{"formula": "vanadium monoarsenide (VAs)", "sg": "P63/mmc, hexagonal", "xc": "r2SCAN+rVV10", "formation energy [eV per atom]": -0.67}
{"formula": "MgCu7Sr8F32", "sg": "Immm, orthorhombic", "xc": "r2SCAN+U", "remark": "the magnetic order is undecided", "largest atomic moment [μB]": 0.79, "magnetisation [T]": 0.02, "lead of parallel spins over the best other order [meV per magnetic atom]": 0.0}
{"formula": "TiHf2N", "sg": "P63/mmc, hexagonal", "case": "(20-23) face", "xc": "r2SCAN", "surface energy [J/m²]": 2.12}
{"formula": "Y2ReAl3", "sg": "P63/mmc", "xc": "r2SCAN", "density [g/cm³]": 6.31, "energy above competing phases [meV/atom]": -8, "cohesive energy [eV/atom]": 4.93, "states at Fermi level [per eV per atom]": 0.39}